Task: estimate the r2SCAN meta-GGA result for Cu2GaAlTe4 (I-4).
Answer: elastic shear modulus 28 GPa and modulus of elasticity 71 GPa

Q: What does r2SCAN meta-GGA give for Sr5CaO6 (C2/m)?
A: The elastic shear modulus is 62 GPa and the modulus of elasticity is 153 GPa.

Task: estimate the r2SCAN+rVV10 result for cubic magnesium mercury telluride MgHg7Te8 (F-43m).
Answer: elastic shear modulus 13 GPa and modulus of elasticity 36 GPa

Q: What does r2SCAN+rVV10 give for In2Te3 (Cc)?
A: The elastic shear modulus is 14 GPa and the modulus of elasticity is 34 GPa.

Q: What does r2SCAN meta-GGA give for orthorhombic titanium vanadium oxide Ti2VO4 (Imma)?
A: The elastic shear modulus is 57 GPa and the modulus of elasticity is 155 GPa.

Task: estimate the r2SCAN meta-GGA result for orthorhombic hafnium zirconium nitride HfZrN (Pmn21).
Answer: elastic shear modulus 105 GPa and modulus of elasticity 266 GPa

Task: estimate the r2SCAN meta-GGA result for tetragonal intermetallic V8Be (I4/mmm).
Answer: elastic shear modulus 34 GPa and modulus of elasticity 95 GPa

Q: What does r2SCAN meta-GGA give for orthorhombic intermetallic La2NiZn (Amm2)?
A: The elastic shear modulus is 8 GPa and the modulus of elasticity is 24 GPa.